Calculated properties

According to RPBE ΔSCF on r2SCAN+rVV10 geometries, a Cl atom (in Cl3W; bonded to W) of the adsorbed product of the step WCl4* → WCl3* + Cl* (earlier: WCl5 dissociates at its bond to Cl) on pristine ruthenium (0001) substrate (θ = 0.99 nm⁻²) (remark: its lab check passed, but had no case like this; the product may have lower forms) has a core-level Cl 2p3/2 binding energy (from the Fermi level, calibrated to one measured line) of 197.98 eV.

According to r2SCAN molecular dynamics, the recoil ejection of O from the surface of rearranged form of amorphous SiO2 with OH (PKA: O with 2 O–Si bonds to the surface, depth from topmost atom: 1.59 Å, E_PKA = 12.58 eV, direction: outward normal, cell: 1.45 nm², temperature: 0 K, one trajectory) (remark: a learned potential made the glass) has a magnetic moment within the O's atomic spheres (at 56.79 fs) of 1.48 μB, a magnetic moment within the O's atomic spheres (at 68.79 fs) of 1.56 μB, a magnetic moment within the O's atomic spheres (at 82.29 fs) of 1.57 μB and a magnetic moment within the O's atomic spheres (at 94.29 fs) of 1.57 μB.

According to B2GP-PLYP-D3(BJ)//ωB97X-D3(BJ), the gas-phase dissociation RhBr4 → RhBr3 + Br (remark: not checked against measurements; a ground state's spin is unsure) has a bond dissociation energy at 0 K of 1.79 eV.

At the PBEsol ΔSCF on r2SCAN geometries level, interstitial Cu in zinc-blende GaAs (space group F-43m) (charge +1, atom: Ga with 4 As at 2.44 to 2.50 Å and 1 Cu at 2.87 Å, 2.9 Å from the defect) (remark: such values missed their lab check, which had only other elements; one k-point can split like atoms by about 0.3 eV) shows a core-level Ga 2p binding-energy shift (relative to the perfect crystal) of 0.26 eV.

According to r2SCAN+rVV10//rev-vdW-DF2, the reaction MoH(Cp)* → MoH* + (Cp)* on Mo(111) (remark: the same calculation in rev-vdW-DF2 missed its lab check) has an activation barrier from the adsorbed reactant of 1.05 eV.

According to PBEsol on rescaled r2SCAN geometries, the substitutional-interstitial Mo-O pair (Mo on the Cu site) in copper (space group Fm-3m, cubic) (periodic simulation cell of 108 sites) (remark: not checked against measurements) has a binding energy (of the most stable configuration found, positive if they attract) of 0.730 eV.

At the r2SCAN with semicore states level, an O atom (bonded to 3 In and 1 Zn at 1.90 to 2.45 Å) in amorphous InGaZnO4 (cooled at 3 K/ps) (defect-free, quenched sample 7) (remark: such values missed their lab check; a learned potential made the glass) shows a quadrupole coupling C_Q of ¹⁷O of 2.85 MHz.

According to HISS, Sc on Hf's site next to interstitial H in monoclinic HfO2 (space group P21/c) (net spin 1 μB at charge +1 and 0 μB at charge 0) (remark: such values missed their lab check) has a vertical emission energy if radiative (electron capture at charge +1) of 4.24 eV.

According to B2GP-PLYP-D3(BJ)//ωB97X-D3(BJ), the gas-phase ion-pair formation e⁻ + BCl2(dmae) → BCl2⁻ + dmae⁺ (rearranged) + e⁻ (dmae: 2-dimethylaminoethoxo) (remark: not checked against measurements) has a thermochemical threshold energy at 0 K of 9.91 eV.

At the RPBE//rev-vdW-DF2 level, the reaction CCC* → C2* + C* on Ir(211) (remark: not checked against measurements) shows a reaction energy (each species adsorbed separately) of -0.74 eV.

At the scalar-relativistic r2SCAN level, a neutral Y atom interacting with a neutral Hf atom in vacuum (lowest-energy spin-unrestricted solution found) shows a net number of unpaired spins (0.8 Å apart) of 1, a net number of unpaired spins (0.9 Å apart) of 3, a net number of unpaired spins (1 Å apart) of 1, a net number of unpaired spins (1.1 Å apart) of 1, a net number of unpaired spins (1.2 Å apart) of 3 and a net number of unpaired spins (1.3 Å apart) of 3.

At the HSE level, W on Hf's site next to a vacancy of Zr in HfZrO4 (space group Pc) (an ordered alloy, in its lowest form at each charge) (remark: its two charges lie on unlike sites or axes; not checked against measurements) shows a transition level above valence band (-3/-4) of 4.48 eV.